Simulation summary

- amorphous SiO₂ surface with an F coverage of 4.1 nm⁻², etch step (*O)SiF3 + CF3(g) → *O• + SiF3(CF3)(g) (CF3• breaking the last Si-O back bond, from the Si side; once the site has reacted with 2 HF), site with one Si atom initially bonded to three F (1.56, 1.57, 1.57 Å) and one O (1.60 Å), 1.45 nm² surface cell: RPBE//r2SCAN+rVV10 (remark: not checked against measurements; one patch of a glass that a learned potential made; one site of one small amorphous model; the surface is metastable, as it has a lower form) adsorption energy before reaction (negative if bound) 0.38 eV, ΔE_rxn (separated reactants → separated products, most favourable site found) 1.90 eV
- Si(100)-(2×1), with one H on each dimer atom, etch step (*Si)2(*SiH)Si• + SF6(g) → (*Si)2(*SiH)SiF + SF5(g) (the dangling bond taking F from SF6), 1.18 nm² cell: rev-vdW-DF2//r2SCAN+rVV10 (remark: not checked against measurements) reactant adsorption energy (negative if bound) -0.22 eV, ΔE (separated reactants → separated products) -1.65 eV, energy of the adsorbed products relative to the separated reactants -1.96 eV, energy required to desorb the volatile reaction product 0.31 eV